[HSE06 hybrid DFT] defect complex of an oxygen vacancy and an added nitrogen atom near the a-SiO2/a-InGaZnO4 heterointerface, 5.6 angstroms inside the SiO2 (amorphous) from interface 1 (remark: one site in one model; a metastable level; the passivant doesn't stay bonded at the defect; includes a wider rearrangement of the stack; an unsure charge correction; this method missed its lab check): E(+4/+3) − EV, with EV of amorphous InGaZnO4 = 0.24 eV
[HISS] defect complex of an oxygen vacancy and an added selenium atom near the a-Al2O3/a-InGaZnO4 heterointerface, 0.2 angstroms inside the InGaZnO4 (amorphous) from interface 1 (remark: one site in one model; a metastable level in HSE06; the glass itself may hold the carrier; the passivant doesn't stay bonded at the defect; includes a wider rearrangement of the stack; an unsure charge correction; its depth differs with its charge; the same calculation in HSE06 missed its lab check): E(+4/+3) − EV, with EV of amorphous InGaZnO4 = 2.74 eV, E(+3/+2) − EV, with EV of amorphous InGaZnO4 = 2.84 eV
[HSE06 hybrid DFT] interstitial O near the interface of amorphous HfO2 on amorphous InGaZnO4, 5.5 Å into the amorphous HfO2 from interface 2, bonded to 2 Hf + 1 O at charge +2, bonded to 3 Hf at charge -2 (remark: one site in one model; the defect moves or rebonds away from this site; this method missed its lab check): E(+2/0) − EV, with EV of amorphous InGaZnO4 = 1.34 eV, CTL (+2/0) depth below the a-InGaZnO4 CBM = 1.28 eV, E(+2/0) − EV, with EV of amorphous HfO2 = 0.96 eV, CTL (+2/0) depth below the a-HfO2 CBM = 4.60 eV